Simulation summary

With r²SCAN, an upper bound, we obtain for AgCd2BS4 [Pmn21] a polar well depth of 202.9 meV per atom and a polarization switching barrier of 202.9 meV per atom.
Calculations on Mn3Al5 [P4/mmm] with r²SCAN yield a spectral bandwidth of optical hyperbolicity of 0.00 eV, a C* (CIE L*C*h) of 2, a perceptual lightness L* of 82, a CIE a* of -1, a CIE b* of 2 and a smallest eigenvalue of the plasma frequency tensor of 2.53 eV.
With r²SCAN, with HSE06's ε∞, we obtain for Ag2MnSiS4 [I-4] a low-frequency dielectric constant of 7.9.
With HSE06, we obtain for Cu2MnGeS4 [Pmn21] a calculated smallest direct gap of 2.06 eV and a calculated fundamental gap including spin–orbit effects of 2.06 eV. As measured, it has a band gap of 2.21 eV and a band gap of 1.9 eV.
Calculations on the (110) surface of Ni(BF4)F [C2/c] with r²SCAN+U yield an E_surf of 0.29 J/m^2.
With Miller's rule for second-harmonic generation (r²SCAN's χ⁽²⁾, scaled to HSE06's gap), we obtain for rubidium tetraperoxoniobate (Rb3Nb(O2)4) [I-42m] an effective NLO coefficient at 1064 nm for optimised phase-matching angles of 0.00 pm/V.
With r²SCAN, we obtain for the (110) surface of Co [Fm-3m] a work function Φ of 4.55 eV. In experiments on Co (fcc, Fm-3m), the work function is 5 eV.
With r²SCAN, we obtain for CdInSbTe [Pmn21] (temperature: 300) a κ_L along c at 300 K (r2SCAN-BTE) of 5.13 W/mK.
With r²SCAN, we obtain for the (100) surface of sulvanite-type copper tantalum selenide an ionization potential of 4.69 eV.
With r²SCAN, we obtain for GdInSe2 [R-3m] a D_calc of 6.12 g/cc, an E_compound − E_competing phases of 36 meV per atom and a cohesive energy (E_coh) of 4.34 eV atom⁻¹.
With r²SCAN, we obtain for InAlO3 [P63/mmc] a largest eigenvalue of κ_lat (r2SCAN, phonon BTE, T = 300 K) of 30.03 W/mK.
With r²SCAN, we obtain for Sr2RuNbO6 [P21/c] an atomic volume of 12.6 A^3/atom.
Calculations on LiTaTeO6 [R3] with r²SCAN yield a largest eigenvalue of κ_lat (r2SCAN, phonon BTE, T = 300 K) of 17.11 W/mK.
With r²SCAN+rVV10, we obtain for BaPtAs2 [Cmcm] a formation energy from the elements of -0.98 eV atom⁻¹.
With r²SCAN, we obtain for the (10-10) surface of Hf3OsCu2 [P-3m1] a work function Φ of 3.63 eV.
Calculations on Sr4Os6O19 [I23] with r²SCAN, Reuss's bound at 300 K yield a bulk modulus in the Reuss approximation at T = 300 K from the r2SCAN meta-GGA of 130.9 GPa.